Calculated properties

compound, space group, case, functional, surface energy [J/m^2]
CuGaSe3Zn, Cm, (010) surface, DFT-r2SCAN, 0.39
MoW6, R-3, (21-30) surface, DFT-r2SCAN, 3.63